* a-HfO2/a-InGa3Zn2O8 stack, O atom (bonded to 1 Zn at 1.98 Å and 2 Hf at 1.98 to 2.08 Å; 2.8 Å from the defect's centre; 1.0 Å into the amorphous HfO2 from the interface) at an O vacancy with added 2 F (charge 0; 1.4 Å into the amorphous InGa3Zn2O8 from the interface) in a stack: r2SCAN ΔSCF on HSE06 geometries (remark: atoms' shifts narrowly missed their lab check; one small model of the interface; includes a wider rearrangement of the stack) O 1s core-level shift relative to the same atom in the defect-free structure -0.48 eV
* amorphous 2:1:3 indium-gallium-zinc oxide, O atom (of a hydroxyl; neighbours Zn at 1.99 Å (which has 4 O), Zn at 2.02 Å (4 O), Zn at 2.02 Å (3 O); H at 1.001 Å; 1.0 Å from the defect) at interstitial H (charge -1; as a hydroxyl; nearest metals Zn at 2.1 Å, Zn at 2.3 Å, Zn at 2.4 Å, In at 2.5 Å and In at 2.7 Å): r2SCAN ΔSCF (remark: a learned potential made the glass; the structure isn't a minimum in HSE06; metals trap two of the electrons, and in HSE06 such forms are almost never as stable as charge +1; includes a lasting rearrangement of the glass; without the cell's charged background, about 0.2 eV higher per unit of positive charge) O 1s core-level shift (CLS) from the mean O binding energy in the pristine film 1.06 eV
* tetragonal TiSrO3, gold atom occupying a titanium lattice site, charge +1, atom: O with 1 Au at 1.98 Å, 1 Ti at 2.01 Å and 4 Sr at 2.58 to 3.00 Å, 2.0 Å from the defect: r2SCAN ΔSCF (remark: such values missed their lab check) O 1s core-level shift relative to the same site in the perfect crystal 0.56 eV, ΔE_B(O 1s) relative to the perfect-crystal O site average 0.55 eV, initial-state term of ΔE_B(O 1s) (defective minus perfect crystal, same site) 0.74 eV, final-state term of the O 1s CLS (referenced to the equivalent site in the defect-free bulk) -0.18 eV
* SiO2 on Si(111), O atom (bonded to 2 Si at 1.59 to 1.78 Å with an angle of 120°; 2.3 Å from the defect's centre; 5.8 Å into the amorphous SiO2 from the other interface) at interstitial H (charge -1; 6.0 Å into the amorphous SiO2 from the interface) in a stack: r2SCAN ΔSCF on HSE06 geometries (remark: atoms' shifts narrowly missed their lab check; one small model of the interface) O 1s core-level shift relative to the same atom in the defect-free structure -2.54 eV
* adsorbate-free Al(111), O atom (in C12H10Co2O6; bonded to C; one of 4 alike) of reacted dicobalt hexacarbonyl tert-butylacetylene (rearranged), coverage 0.91 per nm²: RPBE ΔSCF on r2SCAN+rVV10 geometries (remark: not checked against measurements; other products may be lower) ΔE_B(O 1s) + Φ(adsorbate-free surface), relative to gaseous Co2(CO)6(HC≡CtBu), O bonded to C -2.51 eV
* amorphous 2:3:1 indium-gallium-zinc oxide, O atom (neighbours Ga at 1.87 Å (which has 6 O), In at 2.08 Å (6 O), In at 2.12 Å (5 O); 3.84 Å from the defect) at an O vacancy (charge +2; the missing O was bonded to 2 In and 2 Zn; nearest metals In at 1.8 Å, Zn at 2.0 Å, Zn at 2.3 Å, In at 3.0 Å and Ga at 3.3 Å): LAK ΔSCF on r2SCAN geometries (remark: not checked against measurements; a learned potential made the glass; without the cell's charged background, about 0.2 eV higher per unit of positive charge) O 1s core-level shift (CLS) from the mean O binding energy in the pristine film -0.71 eV
* hydroxylated monoclinic HfO2(001), with 7.6 bridging OH per nm², O atom (bonded to C, and to Hf of the surface) of intact adsorbed acetylacetone (enol), coverage 0.95 per nm²: HSE06 ΔSCF on r2SCAN+rVV10 geometries (remark: not checked against measurements; at best metastable, as a reacted form is lower) O 1s core-electron binding energy (CEBE) shift referenced to O attached to C in an isolated Hacac molecule -0.26 eV
* a-Al2O3/a-InGa3Zn2O8 stack, O atom (bonded to 2 Al at 1.80 to 1.88 Å, 1 Ga at 1.86 Å and 1 Zn at 1.99 Å; 4.6 Å from the defect's centre; 0.1 Å into the amorphous Al2O3 from the interface) at an O vacancy (charge +2; 0.2 Å into the amorphous InGa3Zn2O8 from the interface) in a stack: PBEsol ΔSCF on HSE06 geometries (remark: atoms' shifts narrowly missed their lab check; one small model of the interface; includes a wider rearrangement of the stack) O 1s core-level shift relative to the same atom in the defect-free structure 1.08 eV, initial-state O 1s binding energy shift relative to the same atom in the defect-free structure 1.26 eV, final-state (screening) contribution to the O 1s binding energy shift relative to the same atom in the defect-free structure -0.18 eV
* non-crystalline Ga-Zn oxide of metal composition Ga:Zn = 1:5, O atom (neighbours Ga at 1.84 Å (which has 4 O), Zn at 1.99 Å (5 O), Zn at 1.99 Å (4 O), Zn at 2.11 Å (5 O)), defect-free, quenched sample 3: LAK ΔSCF on r2SCAN geometries (remark: not checked against measurements; a learned potential made the glass) O 1s core-level shift (CLS) from the mean O binding energy in the pristine film 0.23 eV
* non-crystalline In-Ga oxide of metal composition In:Ga = 3:1, O atom (neighbours In at 2.10 Å (which has 5 O), In at 2.13 Å (6 O), In at 2.14 Å (5 O); 2.3 Å from the defect) at interstitial H (charge -1; as H on metal; nearest metals Ga at 1.6 Å, In at 2.3 Å, In at 3.0 Å, Ga at 3.4 Å and In at 3.5 Å): HSE06 ΔSCF on r2SCAN geometries (remark: not checked against measurements; a learned potential made the glass; usually not the lowest form at this charge; includes a lasting rearrangement of the glass; without the cell's charged background, about 0.2 eV higher per unit of positive charge) O 1s core-level shift (CLS) from the mean O binding energy in the pristine film -1.01 eV
* amorphous Ga2O3, O atom (neighbours Ga at 1.85 Å (which has 4 O), Ga at 1.87 Å (4 O), Ga at 1.93 Å (4 O)), defect-free, quenched sample 6: r2SCAN ΔSCF (remark: not checked against measurements; a learned potential made the glass) O 1s core-level shift (CLS) from the mean O binding energy in the pristine film 0.41 eV
* clean TiN(100) slab, O atom (bonded to C and Si, and to Ti of the surface; O-C 1.42 Å, O-Si 1.71 Å, O-surface Ti 2.27 Å) of intact adsorbed Si(nPr)(OMe)3, coverage 0.56 per nm²: RPBE ΔSCF on r2SCAN+rVV10 geometries (remark: not checked against measurements; the hole is probably overscreened in this small cell) core-level O 1s binding-energy shift (relative to O bonded to C and Si in gaseous Si(nPr)(OMe)3, after adding the adsorbate-free surface's work function) -1.61 eV
* cubic Y2O3 (Ia-3), germanium atom occupying an yttrium lattice site next to a zirconium atom occupying an yttrium lattice site, charge 0, on the Y site with 6 O at 2.28 Å and the Y site with 6 O at 2.25 to 2.33 Å, atom: O with 1 Zr at 2.10 Å and 2 Y at 2.20 to 2.21 Å, 2.1 Å from the defect: r2SCAN ΔSCF (remark: such values missed their lab check) ΔBE(O 1s) vs. defect-free bulk -0.36 eV, initial-state O 1s binding-energy shift with respect to the pristine crystal -0.18 eV, final-state term of the O 1s CLS (referenced to the defect-free bulk) -0.18 eV
* rhombohedral AlLaO3 (R-3c), antimony atom occupying an aluminum lattice site, charge 0, atom: O with 1 Al at 1.80 Å, 1 Sb at 2.18 Å and 4 La at 2.37 to 3.22 Å, 2.2 Å from the defect: PBEsol ΔSCF on r2SCAN geometries (remark: such values missed their lab check) ΔBE(O 1s) vs. defect-free bulk -0.66 eV
* amorphous In-Ga-Zn oxide (In:Ga:Zn = 3:2:1), O atom (neighbours Zn at 1.97 Å (which has 4 O), Ga at 2.03 Å (5 O), In at 2.06 Å (4 O), In at 2.30 Å (6 O); 2.88 Å from the defect) at an O vacancy with one H 2.3 Å away (charge -1; as H on metal; the missing O was bonded to 2 In and 2 Ga; the metals nearest to the vacant site are In at 1.8 Å, Ga at 2.2 Å, In at 2.4 Å, Ga at 2.4 Å and In at 2.8 Å): HSE06 ΔSCF on r2SCAN geometries (remark: not checked against measurements; a learned potential made the glass; metals trap two of the electrons, and in HSE06 such forms are almost never as stable as charge +1; without the cell's charged background, about 0.2 eV higher per unit of positive charge) O 1s core-level shift (CLS) from the mean O binding energy in the pristine film 0.79 eV
* non-crystalline Ga-Zn oxide of metal composition Ga:Zn = 1:1, O atom (of a hydroxyl; neighbours Ga at 1.86 Å (which has 5 O), Zn at 1.94 Å (4 O); H at 0.983 Å; 0.98 Å from the defect) at interstitial H (charge -1; as a hydroxyl; nearest metals Zn at 2.4 Å, Ga at 2.5 Å, Ga at 2.6 Å, Zn at 2.7 Å and Ga at 3.0 Å): HSE06 ΔSCF on r2SCAN geometries (remark: a learned potential made the glass; metals trap two of the electrons; includes a lasting rearrangement of the glass; without the cell's charged background, about 0.2 eV higher per unit of positive charge) O 1s core-level shift (CLS) from the mean O binding energy in the pristine film 0.84 eV